## MoSi2-type HfPd$_{2}$
GGA-PBEsol results
E$_{f}$: -0.8 eV per atom